DFT results

Crystal  Symmetry  Functional  Result
MgLu3Y2  P4/mmm, No. 123  PBEsol  elastic tensor component C33 58.20 GPa; elastic tensor component C44 39.15 GPa; isotropic Poisson ratio (VRH) 0.254; longitudinal acoustic velocity (polycrystalline average) 3.297 km/s; transverse sound velocity vt of the polycrystalline aggregate 1.894 km/s; elastic Debye temperature θD 206.6 K
BaZnGaSn2  I-4m2, No. 119  PBEsol  elastic tensor component C33 76.48 GPa; elastic tensor component C44 29.39 GPa; Drude ħω_p (rms average over x, y and z) 4.132 eV; intraband plasma energy for polarisation parallel to the basal plane 4.868 eV; Drude plasma frequency for light polarized along c 1.956 eV; ⟨ρλ⟩ (orientational average) 27.16 10⁻¹⁶ Ω m²
Ba2Ag2AsBi  P-6m2, No. 187  HSE06  elastic tensor component C33 53.86 GPa; elastic tensor component C44 23.57 GPa; isotropic Poisson ratio (VRH) 0.235; longitudinal acoustic velocity (polycrystalline average) 3.319 km/s; transverse sound velocity vt of the polycrystalline aggregate 1.952 km/s; elastic Debye temperature θD 205.4 K
Ti3S2Se4  P3m1  r2SCAN+rVV10  elastic tensor component C33 40.03 GPa; elastic tensor component C44 13.10 GPa; isotropic Poisson ratio (VRH) 0.222
La3ZnN  P4/mmm, No. 123  PBEsol  elastic tensor component C33 103.8 GPa; elastic tensor component C44 37.43 GPa; Drude ħω_p (rms average over x, y and z) 4.405 eV; intraband plasma energy for polarisation parallel to the basal plane 4.790 eV; Drude plasma frequency for light polarized along c 3.510 eV; ⟨ρλ⟩ (orientational average) 12.21 10⁻¹⁶ Ω m²
Zn4S3Te  P3m1, No. 156  PBEsol  elastic tensor component C33 131.5 GPa; elastic tensor component C44 25.13 GPa; isotropic Poisson ratio (VRH) 0.304; longitudinal acoustic velocity (polycrystalline average) 4.792 km/s; transverse sound velocity vt of the polycrystalline aggregate 2.541 km/s; elastic Debye temperature θD 305.2 K
AgMgSbO4  I-4  PBEsol  elastic tensor component C33 58.20 GPa; elastic tensor component C44 14.93 GPa; isotropic Poisson ratio (VRH) 0.414; longitudinal acoustic velocity (polycrystalline average) 3.830 km/s; transverse sound velocity vt of the polycrystalline aggregate 1.469 km/s; elastic Debye temperature θD 193.6 K
Ta3C2As  P63/mmc  PBEsol  elastic tensor component C33 418.2 GPa; elastic tensor component C44 191.7 GPa; isotropic Poisson ratio (VRH) 0.263; longitudinal acoustic velocity (polycrystalline average) 5.739 km/s; transverse sound velocity vt of the polycrystalline aggregate 3.256 km/s; elastic Debye temperature θD 460.3 K